Ce2Ru2Sn [Cmmm, no. 65] | PBEsol | energy to lift an f electron into the empty bands, in the Hubbard-I limit: 0.7 eV